Calculated properties

When monoclinic PtTa₁₁Si₂₄ (021) (C2, #5) is calculated with r²SCAN, the surface energy per unit area is 1.96 J/m2.
When the (201) surface of Cs3PdBr5 (P4/mbm) is calculated with r2SCAN+rVV10, the surface energy per unit area is 0.24 J/m2.
We ran r²SCAN on monoclinic Ga₂Pd₂Mg₇ (111) (C2/m, #12) and found that its surface energy per unit area is 0.95 J/m2.
We ran r2SCAN+rVV10 on tetragonal ZnBaAsF (114) (P4/nmm, #129) and found that its surface energy per unit area is 0.79 J/m2.